First-principles data

According to GGA-PBE, Al2AsSb (space group P3m1) (remark: without LO-TO splitting) has a maximum zone-center phonon frequency (no LO-TO splitting) of 345 cm^-1.

According to GGA-PBE, ScIrSi$_{3}$ (space group I4mm) (remark: without LO-TO splitting) has a maximum zone-center phonon frequency (no LO-TO splitting) of 443 cm^-1.

According to r²SCAN, C15 yttrium dialuminide (remark: without LO-TO splitting) has a maximum zone-center phonon frequency (no LO-TO splitting) of 391 cm^-1.

At the LDA level, Ge3Si (space group P-4m2) (remark: without LO-TO splitting) shows a maximum zone-center phonon frequency (no LO-TO splitting) of 404 cm^-1.

At the GGA-PBE level, LiAuO (space group Fddd) (remark: without LO-TO splitting) shows a maximum zone-center phonon frequency (no LO-TO splitting) of 495 cm^-1.

According to GGA-PBEsol, RbLaS2 (space group R-3m) (-2.4% (10-10) biaxial strain) (remark: without LO-TO splitting) has a maximum zone-center phonon frequency (no LO-TO splitting) of 244 cm^-1.

According to revPBE+D3(BJ), hcp silver (space group P6$_{3}$/mmc) (-1% (0001) biaxial strain) (remark: without LO-TO splitting) has a maximum zone-center phonon frequency (no LO-TO splitting) of 198 cm^-1.

At the GGA-PBEsol level, a sheet of Cu2WS4 (+2% uniaxial strain in its plane, at right angles to a shortest lattice vector) (remark: without LO-TO splitting) shows a maximum zone-center phonon frequency (no LO-TO splitting) of 452 cm^-1.